First-principles data

Compound & Space group & Theory & Result \\
\hline
CaLa2Te4 & I-42d & Boltzmann equation in r²SCAN+rVV10 & r2SCAN BTE coherent share of κ$_{lat}$ at 300 K 19.12 %; ratio of κ$_L$ in the most conductive direction to that in the least conductive at 300 K (Boltzmann transport, r²SCAN) 1.03; lattice contribution to the thermal conductivity along the least conducting axis at 300 K, calculated by solving the BTE with the r²SCAN functional 0.98 W/m·K; average relative linewidth ⟨Γ/ω⟩ at 300 K from the r2SCAN phonon Boltzmann equation 2.34 %; r²SCAN+rVV10 κ$_l$,avg at T = 300 K 0.987 W/m·K \\
AgInS2 & P-4m2 & HSE06 & E$_f$ -0.55 eV per atom \\